compound	symmetry	case	functional	remark	S at carrier concentration 1e+18 cm⁻³ and T = 600 K [μV/K]	S at carrier concentration 1e+19 cm⁻³ and T = 600 K [μV/K]	S at carrier concentration 1e+20 cm⁻³ and T = 600 K [μV/K]	S at carrier concentration 1e+21 cm⁻³ and T = 600 K [μV/K]
tetragonal tantalum arsenide	I41md, no. 109	electron carriers	r2SCAN with spin–orbit coupling	The undoped crystal's own electrons and holes change the coefficient by 10 μV/K or more up to 10²⁰ per cm³ at 300 K, up to 10²⁰ at 600 K and up to 10²¹ at 900 K, and the second set's often at heavier doping and lower temperature too. Those values, of which some even have their sign reversed, hang on the overlap, and on giving electrons and holes the same relaxation time. r2SCAN can close a real gap. HSE06 gives these bands no gap	-17	-22	-67	-107